DFT results

compound & symmetry & system & theory & remark & result \\
\hline
wurtzite AlN & P63mc & Mg on Al's site next to a vacancy of N, charge +1, spin 1/2, about Cs symmetry, nucleus: N with 4 Al at 1.84 to 1.92 Å, 1.84 Å from the atom with the most spin, mean of 2 alike & HSE06 hybrid DFT & - & isotropic ¹⁴N hyperfine coupling a 4.62 MHz; axial ¹⁴N hyperfine coupling b (A∥ = a + 2b) 1.27 MHz; quadrupole coupling eQVzz/h of ¹⁴N 0.34 MHz; field-gradient asymmetry η 0.57; net spin on the atom (in its Voronoi cell) 0.025 electrons; net s spin on the atom (in its PAW sphere) 0.002 electrons \\
zinc-blende boron nitride & - & Mg on the B site adjacent to Mg on the B site, charge 0, spin 1, about C2v symmetry, nucleus: N with 4 B at 1.54 to 1.58 Å, 2.38 Å from the atom with the most spin, mean of 4 alike & PBEsol on HSE06 geometries & probably depends on the cell's size; a mean over unlike nuclei or directions & isotropic ¹⁴N hyperfine coupling a 1.10 MHz; axial ¹⁴N hyperfine coupling b (A∥ = a + 2b) 1.03 MHz; quadrupole coupling eQVzz/h of ¹⁴N 0.39 MHz; net spin on the atom (in its Voronoi cell) 0.035 electrons \\